DFT results

- orthorhombic cobalt nickel silicide (CoNi3Si8) (Pmmm, #47): DFT (PBE) lowest optical phonon at the zone centre (negative if imaginary) 116.4 cm⁻¹